compound & symmetry & system & functional & result \\
\hline
CaZnCu4 & Cmmm & - & PET-MAD-S 1.6 (machine-learned potential) & Voigt–Reuss–Hill shear modulus 41.13 GPa; Young's modulus E in the Hill approximation 106.9 GPa; frequency of the highest optical mode at Γ in the computed cell 247.4 1/cm; E_mix (ref. CaZn5 and CaCu5, both P6/mmm) -23.90 meV atom⁻¹; Poisson's ratio from the Hill-averaged bulk and shear moduli 0.299; longitudinal sound velocity v_l (polycrystalline) 4.670 km/s \\
Bi5SbSeTe8 & Cm, #8 & - & PET-OMat-S+D3(BJ) (machine-learned potential) & Voigt–Reuss–Hill shear modulus 17.84 GPa; Young's modulus E in the Hill approximation 46.48 GPa; Poisson's ratio from the Hill-averaged bulk and shear moduli 0.302 \\
Cr2Br5Cl & - & sheet & PW91 & net magnetization 0.8 Bohr magnetons per atom \\
Ga3As2PO12 & C2 & - & DFT-PBEsol & Voigt–Reuss–Hill shear modulus 22.35 GPa; Young's modulus E in the Hill approximation 55.26 GPa; frequency of the highest optical mode at Γ in the computed cell 1113 1/cm; E_mix (ref. GaPO4 and GaAsO4, both P3121) 1.157 meV atom⁻¹; Poisson's ratio from the Hill-averaged bulk and shear moduli 0.236; longitudinal sound velocity v_l (polycrystalline) 4.043 km/s \\